Simulation summary

Formula, Space group, System, Theory, Remark, Result
In3S4, "P-1, No. 2", "neutral sulfur vacancy (4-fold site), 35-atom cell, In-rich growth conditions", optB88-vdW, doubtful: it includes the strain energy of another functional's geometry, E_f 0.40 eV
NbCo4Ag, "F-43m, No. 216", "neutral cobalt-on-silver antisite defect, 24-atom host supercell, chemical potentials taken from the elemental phases", SevenNet-l3i5 (machine-learned potential), -, E_f -0.39 eV
YScIr, "Pnma, No. 62", -, HSE06, -, density of states N(E) averaged over approximately EF ± 0.4 eV 0.614 states/eV per atom
Cs2LiBi, "Cmcm, No. 63", "substitutional tin on the bismuth site, 1 out of 8", LDA, -, net spin magnetisation per cell 1 μB; largest local magnetic moment (spin contribution) 0.556 μB